[r²SCAN] Ti2Ni9Pd (space group P4/mmm): spectral width of the hyperbolic regime = 0.00 eV, average interband ε₂ between 800 and 2500 nm = 52
[r²SCAN] Ni6Ir2Si (space group C2/m): density of states at the Fermi level = 0.87 per eV per atom
[r²SCAN] La4Pd5Cu2 (space group P2/m): distance between nearest copper atoms = 2.39 Å, nearest-neighbour bond length d(Pd–Cu) = 2.59 Å, distance between nearest palladium atoms = 2.86 Å, nearest-neighbour bond length d(La–Pd) = 2.94 Å
[r2SCAN+U] BaScCr2O8 (space group P-3m1): saturation magnetisation μ_0M_s = 0.061 T, spin polarization at the Fermi level = 100 %